Simulation summary

formula, symmetry, system, method, remark, E_form [eV]
ordered Sn0.25Ge0.75, "P3m1, #156", "neutral missing Ge atom (V_Ge) (next to 1 Ge and 3 Sn), 36-site supercell, μ_Ge at the Ge-rich limit", r2SCAN meta-GGA, doubtful: it includes the strain energy of another functional's geometry, 1.10
In2AlPAs2, "Cm, #8", "neutral missing P atom (V_P), 36-atom cell, chemical potentials of the pure elements", r2SCAN meta-GGA, doubtful: it includes the strain energy of another functional's geometry, 3.38
Ga3Al2InN3P3, "P31m, #157", "neutral missing P atom (V_P) (next to 1 Al and 3 Ga), 36-atom cell, chemical potentials of the pure elements", r2SCAN meta-GGA, doubtful: it includes the strain energy of another functional's geometry, 1.93
Sn3Ge5, R3m, "neutral Ge vacancy (site 4 of 5), 32-atom cell, Ge-rich", PET-MAD-S 1.6 (machine-learned potential), -, 2.16
ordered Ge0.2Si0.8, "Cm, #8", "neutral Si interstitial (Si_i), 30-site supercell, μ_Si at the Si-rich limit", DFT (PBE), -, 3.70
In5AlSb6, Pmm2, "neutral In vacancy (site 3 of 3), 24-atom cell, from the pure elements", MACE-MPA-0 (machine-learned potential), -, 1.30
ordered Ge0.1Si0.9, "Cm, #8", "neutral missing Si atom (V_Si) (site 9 of 9), 30-site supercell, μ_Si at the Si-rich limit", DFT (PBE), doubtful: it includes the strain energy of another functional's geometry, 3.14
scandium oxysulphide, "P63/mmc, #194", "neutral missing O atom (V_O), 30-atom cell, chemical potentials of the pure elements", LAK, doubtful: it includes the strain energy of another functional's geometry, 6.37
Ge2Si5C, "I-4, #82", "neutral antisite Ge on the Si sublattice (Ge_Si) (next to 1 C), 32-atom cell, chemical potentials of the pure elements", WC, doubtful: it includes the strain energy of another functional's geometry, 0.31
ordered InGa0.5Al0.5O3, "P-6m2, #187", "neutral missing O atom (V_O) (next to 3 Ga), 30-atom cell, chemical potentials of the pure elements", PBE+D3(BJ), doubtful: it includes the strain energy of another functional's geometry, 4.21
ordered Zr0.5Ti0.5N, "R-3m, #166", "neutral missing Zr atom (V_Zr), 28-atom cell, chemical potentials of the pure elements", SevenNet-l3i5 (machine-learned potential), -, 2.53
SnSi7, P-43m, "neutral Si-on-Sn antisite, 64-atom cell, Sn-rich", DFT (PBEsol), -, -0.64